Simulation summary

formula	system	theory	remark	N 1s ΔBE (initial state, defective minus perfect crystal, 2-atom average at 2.2 Å from the defect center) [eV]	N 1s ΔBE (initial state, defective minus perfect crystal, 3-atom average at 2.9 Å from the defect center) [eV]	N 1s ΔBE (initial state, defective minus perfect crystal, 2-atom average at 3.3 Å from the defect center) [eV]	N 1s ΔBE (initial state, defective minus perfect crystal, 2-atom average at 3.8 Å from the defect center) [eV]
zinc-blende BN	(C_N + C_N) complex, defect charge of 0	r2SCAN meta-GGA	such values missed their lab check	-0.29	-0.17	-0.08	0.30